DFT results

formula; case; functional; remark; result
amorphous SiO2 with 4.1 OH per nm²; "band of the Si-O stretch of OH bonded to Si (mixed with the bend of OH bonded to Si; motion of the slab's own bonds; one mode per cell) at the reacting site after the step O-H* + SiCl4 → O-SiCl3* + HCl, 1.5 nm² cell"; rev-vdW-DF2; "such values missed their lab check in r2SCAN+rVV10; one small patch, and a learned potential made the glass; the product may have lower forms"; harmonic normal-mode frequency 879 1/cm
otherwise H-passivated (110) surface of Si; "band of the bend of SiH bonded to three Si (the higher in wavenumber of 2 such; 2 modes per cell) at the reacting site after the step Si2H6(g) → SiH3* + SiH3* (at two bonded surface atoms (bare Ge and bare Ge)), simulation cell of 1.3 nm²"; r2SCAN+rVV10; the product may have lower forms; "intensity-weighted mean harmonic frequency 654 1/cm; vibrational wavenumber in the harmonic approximation with hydrogen exchanged for deuterium 481 1/cm"